Simulation summary

crystal	symmetry	system	theory	remark	result
HfCrC	P3m1	-	WC	-	D(E) averaged from about 0.2 eV below to about 0.2 eV above EF 0.928 states/eV per atom; average Fermi velocity 2.106 10⁵ m/s; spin polarisation in the vicinity of the Fermi level -26.79 %; maximum atom-resolved spin moment 0.953 μB
monoclinic MoNbS6V	Cm, monoclinic	+1% biaxial strain in the (001) plane	r²SCAN+D3(BJ)	without LO-TO splitting	highest-frequency Γ mode without LO–TO splitting 417 cm^-1